Task: estimate the HSE06 result for a P-on-S substitution (P_S) (next to 2 Ac, 3 Na and 1 Y) in Na2AcYS4 (P2/m, monoclinic) (1 in every 16 substituted) (remark: doubtful: differences from other cells or methods may come from unequal k-meshes, smearings or other settings).
Answer: largest atomic spin magnetic moment 0.325 Bohr magnetons

Task: estimate the vdW-DF3-opt1 result for a neutral Si vacancy (site 2 of 3) in Sn3Ge2Si3 (P3m1) (32-atom cell).
Answer: calculated energy of the lowest unoccupied state relative to the highest occupied state 0.000 eV